the reaction MoO2Cl2* + Si* → MoO2Cl* + SiCl* on Mo(111) was studied in optB88-vdW//rev-vdW-DF2 (remark: this method puts whole depositions too far uphill), where its ΔrE for separately adsorbed species equals 0.62 eV. Within HSE06 on r2SCAN geometries, SnO2 (P42/mnm) with a substitutional germanium concentration of 1.1×10²¹ cm⁻³ (4.17% of the tin positions) (periodic array of neutral dopants, at the undoped r2SCAN lattice, no spin-orbit coupling) (remark: not checked against measurements) is found to have a host-band free-carrier count per dopant of 0.00, a calculated undoped band-gap energy Eg0 of 2.828 eV and a calculated energy gap between the highest occupied and lowest unoccupied bands of the doped cell on the k-point mesh of 2.695 eV. N_C-V_Si in 3C-SiC (3C polytype, charge 0, spin 3/2, about C3v symmetry) was studied in PBEsol on HSE06 geometries (remark: a state with opposed spins is lower; not HSE06's ground state), where its total spin population on the C atoms equals 2.69 electrons, its total spin population on the N atoms equals 0.09 electrons and its total spin population on the Si atoms equals 0.22 electrons. an isolated slab with 5 metal-atom layers built from bulk P21/c Hf0.5Zr0.5O2 in the (-111) orientation (Hf and Zr in alternate planes, with 6 H2O taken up on each face per 44 Å² cell) was studied in r2SCAN+rVV10 (remark: not checked against measurements; some molecules are loosely bound and turn easily; sensitive to the arrangement of H), where its layer-averaged cation Bader charge (cation layer 1, numbered from the side with the higher vacuum level) equals 2.67 e, its layer-averaged cation Bader charge (cation layer 2, numbered from the side with the higher vacuum level) equals 2.66 e, its layer-averaged cation Bader charge (cation layer 3, numbered from the side with the higher vacuum level) equals 2.67 e, its layer-averaged cation Bader charge (cation layer 4, numbered from the side with the higher vacuum level) equals 2.66 e and its layer-averaged cation Bader charge (cation layer 5, numbered from the side with the higher vacuum level) equals 2.67 e. Co-doped Cu(111)/bilayer graphene coincidence interface (one solute atom per 0.66 nm², matched at 12:13 surface cells, rotated by 16.1°, graphene strained by -1.5% and -1.5%) was studied in RPBE+D4 (remark: not checked against measurements; an idealized interface, with no sites tried inside the graphene), where its solute binding energy at the most stable site relative to a substitutional site in bulk Cu, negative if bound equals 0.03 eV. The reaction O-H* + (O)2GaEt* → (O)3Ga* + C2H6 (later ligand exchange; following O-H* + GaEt3 → O-GaEt2* + C2H6 and then O-H* + O-GaEt2* → (O)2GaEt* + C2H6; the grafted Ga is bonded to two O of the surface) on amorphous SiO2 surface bearing 4.1 OH groups per nm² (1.45 nm² cell) was studied in r2SCAN+rVV10 (remark: one patch of a glass that a learned potential made), where its d(H–C) at the TS (bond formed) equals 1.39 Å, its d(Ga–O) at the TS (bond formed) equals 2.05 Å, its transition-state interatomic distance of the O–H bond broken in the reaction equals 1.29 Å, its transition-state interatomic distance of the Ga–C bond broken in the reaction equals 2.10 Å and its lower bound on the imaginary vibrational wavenumber of the transition state equals 1325 cm-1. the gas-phase dissociative ionization e⁻ + GeCp(OH) → GeCp + OH⁺ + 2 e⁻ was studied in CCSD(T)//ωB97X-D3(BJ) (remark: not checked against measurements), where its thermochemical onset at 0 K equals 17.30 eV. orthorhombic Ca4Ni4Ge3 in Cmcm, no. 63 (r2SCAN structure, axes a < b < c) was studied in HSE06 + Boltzmann transport with a constant mean free path (remark: the same calculation in r2SCAN missed its lab check; so anisotropic that a polycrystal's value can lie far from the mean), where its ordinary RH at 295 K (H ∥ a, low-field limit, negative if electron-like) equals -38.9 ×10⁻¹⁰ m³/C, its ordinary low-field Hall coefficient RH for B ∥ b at 295 K (negative for electrons) equals 0.311 ×10⁻¹⁰ m³/C, its 295 K low-field ordinary Hall coefficient (B along c, electrons negative, holes positive) equals -8.34 ×10⁻¹⁰ m³/C and its ordinary Hall coefficient R0 in the weak-field limit at 295 K, averaged over directions (negative for electron-like carriers) equals -15.6 ×10⁻¹⁰ m³/C. Within ωB97M-V/SMD//B3LYP-D4 with no outer waters, the [Pd(NH3)2(OH)(H2O)]⁺ cation in water (square planar, singlet) is found to have a lowest Wiberg bond order from Pd to ammonia of 0.36, a highest Wiberg bond order from Pd to ammonia of 0.45, a WBO(Pd–OH) of 0.46 and a palladium–water Wiberg bond order (WBO) of 0.24. Within optB88-vdW//rev-vdW-DF2, F–Si bond cleavage in adsorbed SiF on W(110), leaving F* and Si* (remark: the same calculation in rev-vdW-DF2 missed its lab check) is found to have an activation energy from the adsorbed reactant of 0.95 eV. A Mo atom (in ClMoO2; bonded to 2 O and Cl, and to Si of the surface) of the adsorbed product of the step Si-H* + MoO2Cl2 → Si-MoO2Cl* + HCl on Si(111):H with a single H on every topmost Si atom (coverage 0.87 per nm²) was studied in r2SCAN ΔSCF on r2SCAN+rVV10 geometries (remark: its lab check passed, but had no case like this; its calibration, in a metal, may not carry over; the product may have lower forms; less sure, as electrons probably drifted into a level that the hole pulls down; less sure for a transition metal in a compound), where its Mo 3d5/2 binding energy (referenced to the vacuum level of the adsorbate-free surface, calibrated to one measured line) equals 235.49 eV. interstitial H in amorphous In-Zn-O with an In/Zn atomic ratio of 5/1 (174-atom sample no. 6, Fermi level at the conduction band minimum, against ½H2) was studied in DD-PBE0 (remark: a learned potential made the glass; not checked against measurements; includes a lasting rearrangement of the glass), where its energy of formation at the most favourable site as a hydroxyl group with two neighbouring trapped electrons (charge -1) equals 0.45 eV. Within RPBE//rev-vdW-DF2, CH4* → CH3* + H* on Co/Si-terminated CoSi2(110) is found to have an activation energy from the adsorbed reactant of 1.19 eV and an ETS relative to the gas-phase reactant of 1.25 eV. Within ωB97M-V//ωB97X-D3(BJ), the gas-phase dissociative ionization e⁻ + Et2S → CH3CH2SCH2CH2 + H⁺ + 2 e⁻ (parent molecule: diethyl sulfide) (remark: not checked against measurements) is found to have a thermochemical onset at 0 K of 17.70 eV. An H atom (of a hydroxyl; nearest O at 1.000 and 1.61 Å; its O has In at 2.13 Å (which has 6 O), In at 2.19 Å (5 O), In at 2.30 Å (6 O)) at interstitial H (charge +1; as a hydroxyl; nearest metals Ga at 2.5 Å, In at 2.6 Å, In at 2.6 Å, In at 2.9 Å and In at 2.9 Å) in amorphous In-Ga oxide (In:Ga = 1:2) was studied in LAK on r2SCAN geometries (remark: such values missed their lab check, which had only other elements; a learned potential made the glass; includes a lasting rearrangement of the glass), where its C_Q(²H) equals 0.190 MHz and its EFG asymmetry parameter η equals 0.10. Within r²SCAN, ordinary In–O bond in the vicinity of the interface of amorphous Al2O3 on amorphous In3GaZn2O8 (3.3 Å into the amorphous In3GaZn2O8 from interface 2, total charge 0, reaction: In-O + H2 → In-H + H-O) (remark: one path at one site in one model; the bonds that change differ from those named; an end point may not be fully relaxed; the path dips below its end; not checked against measurements) is found to have an EFS relative to neutral site + H2(g) of 0.56 eV.